First-principles data

Calculations on a surface Ir atom (bonded to H and 9 Ir; level with the adsorbate-free surface's top heavy atom; one of 2 alike) beside the adsorbed product of the step C5H5* → C5H4* + H* (earlier: Cp is adsorbed alone) on bare Ir(111) slab (areal coverage of 0.98 per square nanometer) with r2SCAN on r2SCAN+rVV10 geometries (remark: the product may have lower forms) yield a Bader charge of Ir (ground state) of -0.03 e, a Bader charge of Ir (with the core hole, counting its charge) of -0.19 e and a range of the initial-state Ir 4f7/2 shifts over the like atoms (highest less lowest) of 0.07 eV.
With RPBE, we obtain for the vacancy-O pair (Va_Al–O_i) in ZrAl3 (space group I4/mmm) (V_Al on Wyckoff 4e, D0_23-type) (remark: not checked against measurements) a formation energy relative to that of O's most stable site (extreme Al-rich limit, where a native defect costs no energy) of 2.25 eV, a formation energy relative to that of O's most stable site (extreme Zr-rich limit, where a native defect costs no energy) of 0.67 eV and a formation energy relative to that of O's most stable site (chemical potentials midway between their two extremes) of 1.08 eV.
Calculations on the Sn-Au pair (SnSi–AuSi) in Si-I (charge 0, spin 1/2, about Cs symmetry, nucleus: Si with 4 Si at 2.36 Å, 3.82 Å from the atom with the most spin, mean of 2 alike) with PBEsol on HSE06 geometries yield a net spin on the atom (in its Voronoi cell) of 0.030 electrons.
With LC-ωPBE-D3(BJ)/SMD//B3LYP-D4, we obtain for the aqueous oxidation of the Ge-Se bond of GeH2(OH)-SeGeH3 (a cluster model of GeSe) by H2O2 (3 further explicit waters, etchant at 1 mol/L, a second alternative to the lowest path found, multistep oxidation) (remark: this method missed its lab check) a Gibbs energy barrier at 25 °C (largest rise from the reactants or any minimum reached first) of 171.6 kJ/mol.
Calculations on an ordered monolayer of the amine C10H6F17N (R-NH2 → RNH2*, R = 1H,1H,2H,2H-perfluorodecyl) on adsorbate-free Cu(110) surface (molecular coverage 3.19 nm⁻², 2 per periodic cell) with optB88-vdW on rev-vdW-DF2 geometries (remark: not checked against measurements; a thicker slab binds a little more weakly) yield a reaction energy per molecule (from the uncoated surface and the gas, negative if favourable) of -2.02 eV.
Calculations on a single B adatom on W(211) with transition-state theory on r2SCAN+rVV10 with PBEsol's prefactor (remark: this method missed its lab check on barriers; the saddle lies beneath the surface; the program warned about an electronic state; the slab's magnetism may be an artefact; the prefactor is assumed, and may be tenfold off) yield a rate per path of hopping in the second easiest direction (25 °C) of 1.4e-15 s⁻¹, a rate per path of hopping in the second easiest direction (100 °C) of 5.6e-10 s⁻¹, a rate per path of hopping in the second easiest direction (250 °C) of 0.0014 s⁻¹ and a rate per path of hopping in the second easiest direction (400 °C) of 5.2 s⁻¹.
With rev-vdW-DF2, we obtain for atomic H adsorbed on Al-terminated θ-CuAl2(001) precovered with 2.2 hfac per nm² (1.83 nm² cell, hfac: hexafluoroacetylacetonate) (remark: the layer rearranges into a lower form than its reference; the search may have missed a lower arrangement of the layer) a shortest bond from adsorbate H to surface Al of 1.70 Å.
Calculations on layered hexagonal (held flat) GaN with Ca on 8.33% of the cation sites and Hf on 8.33% of the cation sites (clamped to the wurtzite phase's (0001) plane at +2% biaxial strain, one quasi-random Ga40Ca4Hf4N48 cell) with r2SCAN+rVV10 (remark: not checked against measurements) yield an energy relative to the wurtzite film of 345.9 meV per formula unit.
With HSE06 ΔSCF on r2SCAN geometries, we obtain for an O atom (of a hydroxyl; neighbours Ga at 1.89 Å (which has 5 O), Ga at 1.94 Å (4 O); H at 0.984 Å; 0.98 Å from the defect) at an O vacancy holding two H (charge +2; as one H on metal and a hydroxyl; the missing O was bonded to 3 Ga; nearest metals Ga at 2.0 Å, Ga at 2.1 Å, Ga at 2.3 Å, Ga at 2.8 Å and Ga at 3.1 Å) in amorphous InGaO_x (In/Ga = 1/2) (remark: a learned potential made the glass; without the cell's charged background, about 0.2 eV higher per unit of positive charge) a core-level O 1s binding-energy shift (relative to its element's mean in the defect-free film) of 1.51 eV.
With r2SCAN+rVV10, we obtain for hydroxylated α-Al2O3(1-102), with 4.1 terminal OH and 4.1 bridging OH per nm², after adsorbing 0.8 HF per nm² (1.22 nm² cell) (remark: the starting surface has a lower form) a mean Bader charge (added F bonded to 1 Al) of -0.88 e and a mean F-Al bond length (added F bonded to 1 Al) of 1.750 Å.
With PBEsol + defect scattering theory, we obtain for the vacancy-O pair (Va_Zr–O_i) in Al3Zr4 (space group P6/mmm) (V_Zr at Wyckoff 2d) (remark: not checked against measurements; only metastable, as the same atoms are lower as a pair) a residual resistivity in the dilute limit (averaged over directions) of 46.9 μΩ cm per at.%.
Calculations on the elementary step CH3OH(ads) → CH2OH(ads) + H(ads) on Mo(110) at a toluene precoverage of 1.1 nm⁻² (simulation cell of 1.75 nm² in the surface plane) with optB88-vdW//rev-vdW-DF2 (remark: not checked against measurements) yield a reaction energy (each species adsorbed separately) of -0.28 eV.